Within r²SCAN, ordered In₀.₂₅Al₀.₇₅P₀.₅As₀.₅ (R3m, No. 160) (2 GPa) is found to have a static dielectric constant κ of 10.4.